Simulation summary

gaseous Ta(O)Me3, name: trimethyloxotantalum by binary-encounter-Bethe (BEB) theory on G0W0 levels//ωB97X-D3(BJ) (remark: not checked against measurements) => total cross section for ionization by electron impact at 100 eV 16.0 Å², total cross section for ionization by electron impact at 200 eV 12.7 Å², total cross section for ionization by electron impact at 500 eV 7.46 Å², total cross section for ionization by electron impact at 1000 eV 4.53 Å²
an extra Au atom in amorphous Ru50Zr50, relaxed from the largest voids, mean over sites by RPBE on r2SCAN geometries (remark: not checked against measurements; a learned potential made the glass) => solution energy with bulk gold as the reference state -0.33 eV, solution energy at the easiest hop's saddle against bulk Au 0.59 eV
a 5-layer stack of BN in Ab Bc Ca Bc Ab stacking, sites lettered from the bottom, anions in capitals by rev-vdW-DF2 (remark: not checked against measurements; this method probably binds layers somewhat too strongly) => interlayer binding energy per unit area per interface 21.30 meV Å⁻²
β-Si3N4(0001) with 6.0 OH and 6.0 NH per nm², etch step (*N)SiF3 + HF(g) → *NH + SiF4(g) (HF breaking the last Si-N back bond, with a neighbouring group of the surface as the proton's relay; once the site has reacted with 2 HF), 1.50 nm² cell by HSE06-D3(BJ)//r2SCAN+rVV10 with a CCSD(T) cluster correction (remark: r2SCAN+rVV10 missed its lab check on barriers; a lower path may exist; the surface is metastable, as it has a lower form) => activation energy from the adsorbed state 2.19 eV, TS energy relative to isolated reactants 1.67 eV, activation energy of the reverse reaction starting from the adsorbed products 2.58 eV
PH3 adsorbed on As-S dimer-terminated GaAs(100)-(2×2), molecular adsorption, coverage 0.78 nm⁻² by r2SCAN+rVV10 (remark: not checked against measurements; a bond of the surface opens) => adsorption energy, defined as E(adsorbate/surface) − E(surface) − E(free adsorbate) -0.45 eV
bare W(110), one impact of a neutral 5 eV H atom, incident along the normal, on a line that passes 0.87 Å from W at the top and 0.84 Å from W 2.1 Å below the top, slab at 0 K, at the moment of the greatest force on the projectile by RPBE on r2SCAN geometries (remark: not checked against measurements; one trajectory, not a mean; leaves out the loss to the electrons, which may be larger) => relative potential energy (reference: substrate at rest, projectile far from the surface) 1.66 eV
amorphous InGaO_x (In/Ga = 1/1), O atom (bonded to 2 In and 1 Ga; 2.98 Å from the defect) at an O vacancy holding one H (charge +1; as H on metal; the missing O was bonded to 1 In and 2 Ga; nearest metals Ga at 1.9 Å, Ga at 1.9 Å, In at 2.4 Å, In at 3.4 Å and Ga at 3.5 Å) by HSE06 on r2SCAN geometries (remark: such values missed their lab check; a learned potential made the glass) => ¹⁷O QCC (C_Q) 5.57 MHz
beta-Ga2O3 (C2/m), C on O's site next to interstitial H, on the O site with 3 Ga neighbours at a mean 1.91 Å, net spin 1 μB at charge 0 and 0 μB at charge -1 by DFT-HSE06 (remark: one charge is never the lowest (negative U); such values missed their lab check) => Franck–Condon relaxation energy in charge state 0 after a vertical transition from charge state -1 1.09 eV, Huang–Rhys factor S for relaxation in charge state 0 from the geometry of charge state -1 26, effective phonon energy at charge 0, 0/-1 configuration coordinate 36 meV, Franck–Condon relaxation energy in charge state -1 after a vertical transition from charge state 0 1.15 eV, Huang–Rhys factor S for relaxation in charge state -1 from the geometry of charge state 0 26, effective phonon energy at charge -1, 0/-1 configuration coordinate 39 meV
amorphous GaZnO_x (Ga/Zn = 1/2), O atom (neighbours Ga at 1.93 Å (which has 3 O), Zn at 1.94 Å (4 O), Zn at 1.99 Å (4 O), Zn at 2.04 Å (3 O); 2.41 Å from the defect) at an O vacancy holding two H (charge 0; as two H on metals; the missing O was bonded to 1 Ga and 3 Zn; nearest metals Ga at 1.7 Å, Zn at 2.2 Å, Zn at 2.4 Å, Zn at 2.5 Å and Zn at 3.3 Å) by DFT-r2SCAN (remark: not checked against measurements; a learned potential made the glass; includes a lasting rearrangement of the glass; with the core hole its sign may differ) => initial-state ΔBE(O 1s) vs. the O mean in the defect-free film 0.34 eV, O 1s binding energy shift in the initial-state approximation, relative to the same atom without the defect 0.55 eV
CoSi2 (#225), vacancy-assisted Be migration, Si-site substitutional–vacancy pair, vacancy also on the Si site by DFT-r2SCAN (remark: this method missed its lab check; an upper bound) => Ea for diffusion at constant cv 1.65 eV
the gas-phase protolysis Pt(MeCp)(CH3)(NH2)2 + NH3 → Pt(MeCp)(NH2)3 + CH4 by ωB97M-V//ωB97X-D3(BJ) => quantum tunnelling correction factor at 100 °C from the Eckart model for the highest transition state 9.4, quantum tunnelling correction factor at 200 °C from the Eckart model for the highest transition state 3.2, quantum tunnelling correction factor at 300 °C from the Eckart model for the highest transition state 2.1, quantum tunnelling correction factor at 400 °C from the Eckart model for the highest transition state 1.7
amorphous InGaZnO4 generated with a cooling rate of 3 K/ps, In atom (bonded to 5 O; 2.67 Å from the defect) at interstitial H (charge +1; as a hydroxyl; nearest metals Ga at 2.2 Å, Zn at 2.4 Å, Zn at 2.4 Å, Zn at 2.5 Å and In at 2.7 Å) by DFT-r2SCAN (remark: such values missed their lab check, which had only other elements; a learned potential made the glass) => ¹¹⁵In quadrupolar coupling constant C_Q -214 MHz, asymmetry ηQ of the quadrupole coupling tensor 0.69